Cs4BS2I3 (P-62m)
functional: HSE06
theoretical minimum direct energy gap: 3.73 eV

Ba2CrF6 (I4/mmm)
functional: r2SCAN+U
volume per atom: 15.5 Å³ per atom

OsNbO2(PO4)2 (P-1)
functional: r2SCAN
E_f: -2.18 eV atom⁻¹

NbMn6Ga2Ge4 (P6/mmm)
functional: r2SCAN
E_f: -0.17 eV atom⁻¹

Fe2TiGa (Fm-3m)
functional: PBE
net magnetic moment μ: 0.22 Bohr magnetons per atom

GdZnAlTe4 (Pnma)
functional: r2SCAN+rVV10
calculated density: 5.52 g/cm³
energy relative to competing phases: 120 meV atom⁻¹
atomisation energy per atom: 3.64 eV atom⁻¹

Cs3NiO2(O2)2 (P-1)
functional: r2SCAN+U
largest atomic magnetic moment: 0.81 Bohr magnetons
Js: 0.15 T

Sc4MnSi4 (C2/m)
functional: PBE
largest atomic magnetic moment: 1.92 Bohr magnetons
Js: 0.00 T
unsigned degree of spin polarisation at EF: 0.0 %
energetic preference for ferromagnetism over the lowest-lying alternative ordering: -48 meV per magnetic atom

zirconium sulfocarbide (Zr2CS) (R-3m)
functional: r2SCAN
E_f: -1.48 eV atom⁻¹

V5Ga4 (P6_3/mcm)
functional: PBE
calculated density: 6.97 g/cm³
energy relative to competing phases: 23 meV atom⁻¹
atomisation energy per atom: 4.34 eV atom⁻¹
total DOS at the Fermi energy: 0.51 per eV per atom

magnesium disulfate (MgS2O7) (P2_1/c), start: r²SCAN
functional: GW (G0W0@r2SCAN)
theoretical band gap: 10.06 eV

TlAg3Se2 (C2/m)
functional: PBE
calculated density: 7.71 g/cm³
energy relative to competing phases: -6 meV atom⁻¹
atomisation energy per atom: 2.64 eV atom⁻¹